DFT results

r2SCAN with HSE06 band edges gives a PdCoO₂/c-BN(001) Schottky junction (remark: this method failed its lab check) a Φ_Bn of 4.80 eV and a Φ_Bp of 0.98 eV.
r2SCAN with HSE06 band edges gives a Zr₂Ag/β-Ga₂O₃(100) Schottky junction (remark: this method failed its lab check) a Φ_Bn of -0.11 eV and a Φ_Bp of 4.30 eV.
r2SCAN predicts that a Sc₃Si₅/AlGaN₂(0001̄) Schottky junction has an interfacial energy γ of 0.40 J m-2.
r2SCAN with HSE06's opening gives a-SiO₂/largely crystalline HfO₂ with a layer of (Zr,P)O_x, Zr:P = 75:25 (remark: a learned potential made the glass) a calculated E_g(slab) of 5.019 eV.